Simulation summary

With DFT-r2SCAN, we obtain for Cs3KPb4 (space group Cmcm) a mean Bader basin volume (Cs) of 48.4 Å³, a mean Bader basin volume (K) of 25.3 Å³ and a mean Bader basin volume (Pb) of 55.3 Å³.

With DFT-r2SCAN, we obtain for SrPd2F8 (space group C2/m) a volume of 15 Å³/atom.

With DFT-r2SCAN, we obtain for tetragonal Ta$_{5}$Rh$_{4}$Pd (space group P4/mmm, tetragonal) a unscreened plasma energy of free electrons of 6.30 eV, a least unscreened plasma energy over polarisations of 5.38 eV, a lowest plasmon of 14.32 eV, a sunlight absorbed by an opaque piece of 35 %, a daylight through a 10 nm film of 16 % and a width of hyperbolic range of 0.00 eV.

Calculations on monoclinic V$_{6}$P$_{2}$N (space group C2/m, monoclinic) with DFT-r2SCAN yield a mean Bader basin volume (V) of 10.5 Å³, a mean Bader basin volume (P) of 16.8 Å³ and a mean Bader basin volume (N) of 9.6 Å³.

With r2SCAN+rVV10, we obtain for triclinic C$_{6}$H$_{12}$FeN$_{8}$O$_{8}$ (space group P$\bar{1}$, triclinic) a bulk modulus of 25 GPa.

With DFT-r2SCAN, we obtain for orthorhombic Y$_{2}$IrB$_{10}$ (space group Pbam, orthorhombic) a bulk modulus of 199 GPa.

Calculations on monoclinic C$_{11}$H$_{9}$N$_{3}$O$_{2}$S (space group P2$_{1}$, monoclinic) with DFT-HSE06 yield a computed band gap of 1.7 eV.

Calculations on trigonal TaVC (space group P3m1, trigonal) with DFT-r2SCAN yield a states at the Fermi level of 0.30 per eV per atom.

With DFT-r2SCAN, we obtain for hexagonal YbGaGe (space group P6$_{3}$/mmc, hexagonal) a formation energy of -0.7 eV/atom.

With DFT-r2SCAN, we obtain for triclinic CoNi$_{7}$Pt$_{4}$ (space group P$\bar{1}$, triclinic) a plasma frequency of 5.20 eV, a rms Fermi velocity of 3.82 ×10⁵ m/s, a resistivity times mean free path of 8.87 ×10⁻¹⁶ Ω m², a lowest plasma frequency of 5.04 eV, a highest plasma frequency of 5.40 eV and a resistivity times mean free path along best axis of 7.92 ×10⁻¹⁶ Ω m².

Calculations on monoclinic Ba$_{3}$RuO$_{6}$ (space group P2$_{1}$/c, monoclinic) with DFT-r2SCAN yield a nearest neighbours (Ru–O) of 1.91 Å and a nearest neighbours (Ba–O) of 2.54 Å.

Calculations on tetragonal Th$_{5}$GeSb$_{4}$ (space group I4/m, tetragonal) with r2SCAN+rVV10 yield a width of hyperbolic range of 0.00 eV and a mean interband ε2 from 800 to 2500 nm of 4.7.